Experimentally, Ba0.5Sr0.5TiO3 (alloy, Pm-3m) has an optical gap of 3.96 eV (film). According to DD-r²SCANH with spin-orbit coupling, ordered Ba₀.₅Sr₀.₅TiO₃ in P6₃/mmc has a calculated VBM–CBM gap of 3.81 eV.
According to DFT (r2SCAN), MgHgIn in I4mm has a solar absorptance α_s (flat surface) of 17 %, a plasmonic figure of merit −ε′/ε″ at 250 nm of 3.73, a 250 nm reflectivity of 82 %, a visible light transmission (VLT) at 10 nm film thickness of 15 % and a reflectance difference between polarizations at 250 nm of 5 points.
According to the Bethe-Salpeter equation (on r²SCAN's bands), Hg3Ge3Si5O17 in P1 (gap: HSE06) has an E_b^BSE (lowest singlet exciton) of 0.828 eV, an energy separation from S_1 to the first bright excitonic state of 0.000 meV, an energy difference ΔE between the first non-dark singlet state and the lowest singlet state of 0.000 meV, a first bright exciton's total oscillator strength of 2.61 per nm³, a f_osc (first bright exciton, optimal polarization) of 7.8 per nm³ and a ΔE_ST of 541.7 meV.
At the DFT (r2SCAN) level, SrHfF₆ in Cmme shows a magnetization M of 0.00 μB per atom.
According to optB86b-vdW, InOOH-type ScO(OH) has a calculated min. direct gap of 4.54 eV.
At the r²SCAN+D4 level, Li₅CuI₆ in P31m shows an effective mass of electrons of 0.37 m0.
At the DFT (r2SCAN) level, CsAsO2 in Ama2 shows a ρ of 3.76 g/cm^3.
At the DFT (r2SCAN) level, half-Heusler TiFeSb shows a maximum local moment m_max of 2.04 Bohr magnetons, a saturation magnetisation μ_0M_s of 0.21 T and a magnitude of the spin polarisation of the Fermi-level density of states of 84 %.
At the the Bethe-Salpeter equation (on r²SCAN's bands) level, Hg2Zn2(SO4)3 in C2/c shows an E_b^BSE (lowest singlet exciton) of 1.077 eV, an energy separation from S_1 to the first bright excitonic state of 0.000 meV, an energy difference ΔE between the first non-dark singlet state and the lowest singlet state of 0.000 meV, a first bright exciton's total oscillator strength of 1.39 per nm³, a f_osc (first bright exciton, optimal polarization) of 4.2 per nm³ and a ΔE_ST of 898.0 meV.
In the lab, Ba(In0.5Nb0.5)O3 (alloy) shows a static permittivity of 39 (ceramic, microwave frequency). According to DFT (r2SCAN), double perovskite Ba₂InNbO₆ has a static k value of 29.0.
In experiments on NbO2F (Pm-3m), the density is 4 g/cm³. At the r²SCAN+rVV10 level, NbO₂F in P2₁ shows a ρ of 4.14 g/cm^3 and a cohesion energy of 6.42 eV atom⁻¹.
According to DFT (PBEsol), CrB-type HfAl in Cmcm has a lowest Drude plasma frequency in any crystal direction of 3.31 eV, a largest principal plasma frequency of 6.26 eV, a square root of the Fermi-surface average of v_F² of 5.23 10⁵ m/s, a resistivity–MFP product of 12.8 10⁻¹⁶ Ω m², a resistivity–mean free path product along the most favorable axis of 7.1 10⁻¹⁶ Ω m² and a (ρλ)_max (worst axis) of 21.8 10⁻¹⁶ Ω m².
At the DFT (r2SCAN) level, Nb4CuGe in I422 shows a ρ of 8.51 g/cm^3, a cohesion energy of 5.83 eV atom⁻¹ and a total DOS at the Fermi energy of 0.602 per eV per atom.
At the DFT (PBEsol) level, Ti₂H₃ in P4̄m2 shows an intrinsic resistivity at 300 K of 32.8 micro-ohm cm.
According to r²SCAN, from the Fermi surface, Zr₅NiSb₉ in P4/n has a mean plasma frequency of 2.79 eV.
According to r²SCAN+rVV10, Cs₂GeI₄ in Fmm2 has a magnetization M of 0.00 μB per atom.